Relaxed structures from a DFT study of the reaction NH3 → NH2* + H* (dissociative adsorption) on bare InAs(110)

They can include metastable forms and reference structures, such as a clean host or a free molecule. Learned potentials proposed many of the starting structures, and made any amorphous part.

A slab (As30H3In30N), relaxed in r2SCAN+rVV10 with the first 24 atoms held:
64
Lattice="12.9027 0 0 0 12.1648 0 0 0 25" pbc="T T F"
As 2.15 1.718 6.001
As 6.451 1.719 6
As 10.752 1.718 6.001
As 2.151 7.801 6
As 6.451 7.801 6
As 10.752 7.801 6
In 0 0.429 6.724
In 4.301 0.43 6.723
In 8.601 0.43 6.723
In 0 6.512 6.723
In 4.301 6.512 6.723
In 8.602 6.512 6.723
In 2.15 3.001 8.326
In 6.451 3 8.326
In 10.753 3.001 8.326
In 2.151 9.083 8.326
In 6.451 9.083 8.326
In 10.752 9.083 8.326
As 0 4.536 8.421
As 4.301 4.535 8.42
As 8.602 4.535 8.42
As 0 10.617 8.421
As 4.301 10.618 8.421
As 8.602 10.618 8.421
In 8.601 6.1 10.548
As 2.152 1.541 10.562
As 6.451 1.531 10.551
As 10.757 1.53 10.55
In 0.002 6.083 10.567
In 4.303 6.084 10.565
As 2.152 7.638 10.568
As 6.447 7.642 10.57
As 10.757 7.639 10.566
In 0.005 12.149 10.57
In 8.602 12.148 10.568
In 4.3 12.151 10.569
As 4.307 4.538 12.708
As 12.901 4.536 12.71
As 8.604 4.552 12.655
As 4.322 10.615 12.721
As 8.603 10.6 12.715
As 12.888 10.613 12.721
In 2.154 3.013 12.781
In 6.469 3.015 12.754
In 10.738 3.014 12.752
In 6.464 9.047 12.839
In 10.743 9.048 12.833
In 2.155 9.101 12.804
In 0.015 0.443 14.393
In 4.29 0.442 14.393
In 8.604 0.425 14.385
In 4.308 6.516 14.411
In 12.898 6.519 14.409
In 8.605 6.32 14.591
As 2.153 1.744 15.125
As 6.459 1.73 15.093
As 10.749 1.73 15.092
As 2.152 7.8 15.12
As 6.469 7.764 15.143
As 10.739 7.767 15.141
H 7.795 4.07 16.169
H 9.426 4.083 16.182
N 8.605 4.683 16.27
H 8.593 5.059 17.213

A slab (As30H3In30N), relaxed in r2SCAN+rVV10 with the first 24 atoms held:
64
Lattice="12.9027 0 0 0 12.1648 0 0 0 25" pbc="T T F"
As 2.15 1.718 6.001
As 6.451 1.719 6
As 10.752 1.718 6.001
As 2.151 7.801 6
As 6.451 7.801 6
As 10.752 7.801 6
In 0 0.429 6.724
In 4.301 0.43 6.723
In 8.601 0.43 6.723
In 0 6.512 6.723
In 4.301 6.512 6.723
In 8.602 6.512 6.723
In 2.15 3.001 8.326
In 6.451 3 8.326
In 10.753 3.001 8.326
In 2.151 9.083 8.326
In 6.451 9.083 8.326
In 10.752 9.083 8.326
As 0 4.536 8.421
As 4.301 4.535 8.42
As 8.602 4.535 8.42
As 0 10.617 8.421
As 4.301 10.618 8.421
As 8.602 10.618 8.421
In 8.6 6.1 10.548
As 2.149 1.543 10.563
As 6.449 1.532 10.553
As 10.753 1.533 10.553
In -0.001 6.084 10.565
In 4.298 6.084 10.565
As 2.148 7.639 10.57
As 6.445 7.639 10.567
As 10.755 7.64 10.567
In 8.601 12.149 10.568
In 0.001 12.151 10.569
In 4.296 12.152 10.568
As 4.303 4.539 12.709
As 12.895 4.537 12.708
As 8.598 4.557 12.659
As 4.316 10.615 12.717
As 8.6 10.599 12.714
As 12.881 10.615 12.72
In 2.148 3.015 12.783
In 6.466 3.017 12.755
In 10.73 3.017 12.757
In 6.458 9.049 12.834
In 10.74 9.047 12.836
In 2.147 9.101 12.806
In 0.006 0.443 14.395
In 4.282 0.44 14.392
In 8.598 0.424 14.383
In 4.303 6.519 14.411
In 12.896 6.515 14.409
In 8.598 6.323 14.596
As 2.147 1.744 15.124
As 6.452 1.726 15.09
As 10.741 1.731 15.095
As 2.147 7.801 15.122
As 6.462 7.77 15.141
As 10.737 7.764 15.144
H 7.789 4.037 16.109
H 9.415 4.104 16.214
N 8.572 4.676 16.263
H 8.493 5.039 17.208

A slab (As30H3In30N), relaxed in r2SCAN+rVV10 with the first 24 atoms held:
64
Lattice="12.9027 0 0 0 12.1648 0 0 0 25" pbc="T T F"
As 2.15 1.718 6.001
As 6.451 1.719 6
As 10.752 1.718 6.001
As 2.15 7.801 6
As 6.451 7.801 6
As 10.752 7.801 6
In 0 0.429 6.724
In 4.301 0.43 6.723
In 8.601 0.43 6.723
In 0 6.512 6.722
In 4.301 6.512 6.723
In 8.602 6.512 6.723
In 2.15 3.001 8.326
In 6.451 3 8.326
In 10.753 3.001 8.326
In 2.151 9.083 8.326
In 6.451 9.083 8.326
In 10.752 9.083 8.326
As 0 4.536 8.421
As 4.301 4.535 8.42
As 8.602 4.535 8.42
As 0 10.617 8.421
As 4.301 10.618 8.421
As 8.602 10.618 8.421
In 4.301 0.018 10.55
In -0.001 0.002 10.565
In 8.603 0.002 10.565
As 2.146 1.558 10.568
As 6.456 1.558 10.568
As 10.753 1.557 10.569
In 4.301 6.066 10.568
In 8.604 6.069 10.568
In 12.9 6.069 10.569
As 2.149 7.615 10.552
As 6.453 7.615 10.552
As 10.752 7.625 10.563
As 0.018 4.533 12.72
As 4.301 4.519 12.716
As 8.584 4.533 12.719
As 0.004 10.621 12.708
As 4.301 10.638 12.66
As 8.598 10.621 12.708
In 2.161 2.967 12.836
In 6.441 2.967 12.836
In 10.753 3.018 12.806
In 2.168 9.1 12.754
In 6.435 9.099 12.755
In 10.752 9.098 12.782
In 0.005 0.435 14.41
In 8.597 0.435 14.411
In 4.301 6.51 14.385
In 8.615 6.525 14.394
In 12.889 6.526 14.394
In 4.3 0.241 14.595
As 2.163 1.684 15.143
As 6.438 1.684 15.143
As 10.752 1.718 15.122
As 2.155 7.814 15.092
As 6.447 7.813 15.093
As 10.752 7.827 15.124
H 3.487 10.153 16.163
H 5.117 10.162 16.176
N 4.298 10.764 16.269
H 4.289 11.135 17.213

A slab (As30H3In30N), relaxed in r2SCAN+rVV10 with the first 24 atoms held:
64
Lattice="12.9027 0 0 0 12.1648 0 0 0 25" pbc="T T F"
As 2.15 1.718 6.001
As 6.451 1.719 6
As 10.752 1.718 6.001
As 2.151 7.801 6
As 6.451 7.801 6
As 10.752 7.801 6
In 0 0.429 6.724
In 4.301 0.43 6.723
In 8.601 0.43 6.723
In 0 6.512 6.723
In 4.301 6.512 6.723
In 8.602 6.512 6.723
In 2.15 3.001 8.326
In 6.451 3 8.326
In 10.753 3.001 8.326
In 2.151 9.083 8.326
In 6.451 9.083 8.326
In 10.752 9.083 8.326
As 0 4.536 8.421
As 4.301 4.535 8.42
As 8.602 4.535 8.42
As 0 10.617 8.421
As 4.301 10.618 8.421
As 8.602 10.618 8.421
As 6.445 1.521 10.528
As 2.147 1.544 10.558
As 10.757 1.544 10.565
In 0.006 6.063 10.57
In 4.292 6.085 10.565
In 8.604 6.087 10.563
As 2.14 7.632 10.562
As 6.449 7.635 10.57
As 10.766 7.622 10.555
In 0.004 12.151 10.577
In 4.281 12.151 10.579
In 8.612 12.161 10.558
In 6.437 3.057 12.673
As 0.032 4.508 12.702
As 8.609 4.543 12.714
As 4.279 4.55 12.724
As 0.016 10.63 12.737
As 8.608 10.575 12.674
As 4.285 10.67 12.73
In 2.18 2.938 12.82
In 10.766 3.016 12.786
In 2.181 9.088 12.797
In 6.394 9.099 12.806
In 10.782 9.071 12.785
In 0.025 0.443 14.446
In 8.792 0.35 14.369
In 0.019 6.496 14.382
In 4.275 6.539 14.422
In 8.602 6.54 14.392
As 6.387 1.346 14.705
In 3.987 12.114 14.923
As 2.129 7.823 15.14
As 6.446 7.805 15.128
As 10.768 7.792 15.11
As 2.126 1.767 15.175
As 10.782 1.76 15.151
H 6.605 2.318 15.845
H 4.895 10.172 16.453
N 4.056 10.745 16.471
H 4.008 11.165 17.393

A slab (As30H3In30N), relaxed in r2SCAN+rVV10 with the first 24 atoms held:
64
Lattice="12.9027 0 0 0 12.1648 0 0 0 25" pbc="T T F"
As 2.15 1.718 6.001
As 6.451 1.719 6
As 10.752 1.718 6.001
As 2.151 7.801 6
As 6.451 7.801 6
As 10.752 7.801 6
In 0 0.429 6.724
In 4.301 0.43 6.723
In 8.601 0.43 6.723
In 0 6.512 6.723
In 4.301 6.512 6.723
In 8.602 6.512 6.723
In 2.15 3.001 8.326
In 6.451 3 8.326
In 10.753 3.001 8.326
In 2.151 9.083 8.326
In 6.451 9.083 8.326
In 10.752 9.083 8.326
As 0 4.536 8.421
As 4.301 4.535 8.42
As 8.602 4.535 8.42
As 0 10.617 8.421
As 4.301 10.618 8.421
As 8.602 10.618 8.421
As 6.444 1.523 10.529
In 8.612 -0.001 10.557
As 10.759 1.545 10.566
As 2.147 1.552 10.561
In 0.005 6.06 10.572
In 4.298 6.083 10.569
In 8.597 6.084 10.566
As 2.141 7.624 10.557
As 6.449 7.642 10.58
As 10.762 7.616 10.553
In 0.006 12.154 10.573
In 4.277 12.156 10.571
In 6.428 3.064 12.67
As 0.04 4.513 12.714
As 8.611 4.534 12.715
As 4.276 4.564 12.743
As 0.01 10.625 12.727
As 8.602 10.571 12.669
As 4.28 10.68 12.715
In 2.184 2.935 12.833
In 10.772 3.016 12.785
In 2.184 9.094 12.775
In 6.382 9.105 12.826
In 10.775 9.066 12.78
In 8.805 0.334 14.371
In 0.026 0.437 14.434
In 0.01 6.51 14.386
In 8.585 6.534 14.391
In 4.307 6.564 14.439
As 6.401 1.346 14.707
In 4.046 12.111 14.931
As 10.788 1.756 15.15
As 2.135 7.829 15.118
As 10.758 7.792 15.106
As 2.137 1.735 15.176
As 6.464 7.836 15.16
H 6.597 2.309 15.858
N 4.428 10.685 16.4
H 3.581 10.399 16.884
H 5.056 11.032 17.119

A slab (As30H3In30N), relaxed in r2SCAN+rVV10 with the first 24 atoms held:
64
Lattice="12.9027 0 0 0 12.1648 0 0 0 25" pbc="T T F"
As 2.15 1.718 6.001
As 6.451 1.719 6
As 10.752 1.718 6.001
As 2.15 7.801 6
As 6.451 7.801 6
As 10.752 7.801 6
In 0 0.429 6.724
In 4.301 0.43 6.723
In 8.601 0.43 6.723
In 0 6.512 6.722
In 4.301 6.512 6.723
In 8.602 6.512 6.723
In 2.15 3.001 8.326
In 6.451 3 8.326
In 10.753 3.001 8.326
In 2.151 9.083 8.326
In 6.451 9.083 8.326
In 10.752 9.083 8.326
As 0 4.536 8.421
As 4.301 4.535 8.42
As 8.602 4.535 8.42
As 0 10.617 8.421
As 4.301 10.618 8.421
As 8.602 10.618 8.421
As 6.447 1.523 10.527
As 2.148 1.544 10.558
As 10.758 1.548 10.568
In 0.005 6.06 10.573
In 4.291 6.084 10.564
In 8.602 6.086 10.564
As 2.139 7.629 10.559
As 6.448 7.634 10.569
As 10.764 7.619 10.555
In 4.283 12.15 10.582
In 0.004 12.152 10.576
In 8.614 12.163 10.559
In 6.435 3.056 12.674
As 0.036 4.511 12.713
As 4.273 4.543 12.718
As 8.607 4.543 12.717
As 0.014 10.629 12.734
As 8.605 10.574 12.674
As 4.289 10.682 12.741
In 2.177 2.925 12.829
In 10.766 3.017 12.79
In 2.189 9.097 12.78
In 6.389 9.1 12.802
In 10.779 9.073 12.78
In 8.778 0.343 14.379
In 0.014 0.443 14.442
In 0.01 6.505 14.389
In 4.288 6.53 14.411
In 8.602 6.54 14.396
As 6.376 1.347 14.702
In 4.004 12.116 14.964
As 2.14 7.82 15.118
As 6.445 7.807 15.126
As 10.764 7.803 15.112
As 2.119 1.754 15.185
As 10.773 1.757 15.151
H 6.589 2.304 15.854
H 4.854 10.127 16.452
N 4.384 11.003 16.666
H 3.533 10.755 17.16
